Computed values

formula; space group; system; functional; remark; result
ordered TiS1.25Te0.75; P3m1; -1.2% axial strain in the [11-20] direction; r2SCAN+D3(BJ); without LO-TO splitting; highest zone-center phonon frequency 377 cm⁻¹
Nb2AgC; P63/mmc; -; DFT-r2SCAN; -; volume 15 Å³ per atom